Calculated properties

monoclinic ZrO2 (P21/c), Si on Zr's site next to Si on Zr's site, charge -1, spin 1/2, about C1 symmetry
functional: DD-PBE0 on HSE06 geometries
remark: this charge is never the stable one
sum of O atomic spin populations: 0.31 electrons
sum of Si atomic spin populations: 0.01 electrons
sum of Zr atomic spin populations: 0.67 electrons

bixbyite Y2O3, Zr on the Y site next to Zr on the Y site, defect charge -1, S = 1/2, Y positions (6 × O, d_avg = 2.28 Å) and (6 × O, d_avg = 2.28 Å), ~C1 point symmetry
functional: r2SCAN on HSE06 geometries
sum of O atomic spin populations: 0.35 electrons
sum of Y atomic spin populations: 0.20 electrons
sum of Zr atomic spin populations: 0.45 electrons